First-principles data

- YCo2NiGa4 (#166): r²SCAN density of electronic states at εF 0.36 per eV per atom
- NaCeP2Se6 (#14): r2SCAN+rVV10 m(Ce) 1.00 μB
- MgInAlF6 (P312): r²SCAN mean net atomic charge of Mg from Bader analysis 1.79 e, mean net atomic charge of In from Bader analysis 0.98 e, mean net atomic charge of Al from Bader analysis 2.63 e, mean net atomic charge of F from Bader analysis -0.90 e
- Rb2MgH3F (#71): r²SCAN calculated E_gap 3.9 eV
- In8GaSn5 (#82): r²SCAN Bader volume averaged over In sites 26.4 Å³, Bader volume averaged over Ga sites 21.9 Å³, Bader volume averaged over Sn sites 30.0 Å³
- CsUO3Cl (#11): r²SCAN Bader volume averaged over Cs sites 36.5 Å³, Bader volume averaged over U sites 15.3 Å³, Bader volume averaged over O sites 16.6 Å³, Bader volume averaged over Cl sites 33.4 Å³
- Sn4Te5 (#164): r2SCAN+rVV10 bulk modulus 36 GPa
- GdY2Cu3In3 (#38): r²SCAN volume 21 A^3/atom
- WMo3B4 (Imm2): r²SCAN single-crystal elastic constant C44 232 GPa, single-crystal elastic constant C55 230 GPa, single-crystal elastic constant C66 260 GPa
- La5AgSn2 (#139): r²SCAN minimum lanthanum–silver bond distance d_min 3.46 Å, smallest lanthanum–lanthanum separation d_min 3.46 Å, minimum lanthanum–tin bond distance d_min 3.46 Å
- Nb5CrRu4 (P4/mmm): r²SCAN (remark: metallic, and in good metals electrons carry most of the heat) bulk-to-shear modulus ratio 2.92, longitudinal sound velocity 5.89 km s⁻¹, transverse sound velocity 2.86 km s⁻¹, mean sound speed 3.21 km s⁻¹, Debye temperature 382 K, minimum phonon thermal conductivity 1.0 W m⁻¹ K⁻¹
- InMoO4 (Cmmm): GW (G0W0@r2SCAN) calculated E_gap 1.5 eV